DFT results

titanium aluminide (TiAl) (P4/mmm, #123), P interstitial migration, parallel to [001] (fastest direction), P2 pressure of 1 bar, dilute-solution approximation, ignoring compound precipitation by PBEsol + harmonic transition-state theory on rescaled r²SCAN geometries and vibrations (remark: not checked against measurements; run without spin, though r2SCAN would give the crystal moments) => common logarithm of the permeability coefficient in atoms per metre per second at 400 °C 8.7, common logarithm of the permeability coefficient in atoms per metre per second at 800 °C 12.3
rhodium aluminide (RhAl) (Pm-3m, #221), O interstitial migration, p(O2) = 1 bar, dilute-solution approximation, compound formation neglected by r²SCAN+rVV10 + harmonic transition-state theory on rescaled r²SCAN geometries and vibrations (remark: not checked against measurements) => common logarithm of the permeability coefficient in atoms per metre per second at 100 °C 9.5, common logarithm of the permeability coefficient in atoms per metre per second at 400 °C 13.3, common logarithm of the permeability coefficient in atoms per metre per second at 800 °C 15.2